Compound	Space group	Case	Theory	Result
monoclinic Rb$_2$Cs$_3$I$_5$	C2/m, no. 12	(100) face, slab thickness = 15.3 Å	HSE06	mean distance to the nearest neighbour 3.654 Å; distance between the film's outermost nuclei 13.82 Å; shortest distance between two atoms 3.493 Å
orthorhombic AlNb$_5$	Cmmm, no. 65	(010) face, slab thickness = 13.6 Å	BEEF-vdW	work function 4.88 eV